Computed values

| Formula | Space group | Case | Functional | Remark | Result |
|---|---|---|---|---|---|
| Hf3Co2Ge3 | Cmcm | (001) surface, 6.6 Å film | GGA-PBE | doubtful: it includes the strain energy of another functional's geometry | surface energy 1.62 J/m² |
| BaPbGe2O6 | P4/mmm, No. 123 | - | GGA-PBE | - | density of states N(E) averaged over approximately EF ± 0.4 eV 0.044 states/eV per atom |
| HfTaNbC3 | Imm2 | neutral Nb vacancy, 30-atom cell | r²SCAN | - | density of states N(E) averaged over approximately EF ± 0.4 eV 0.237 states/eV per atom |
| Ge5SSe2Te2 | Cm, No. 8 | (010) surface, 8.0 Å thick film | GGA-PBEsol | - | IP 4.79 eV |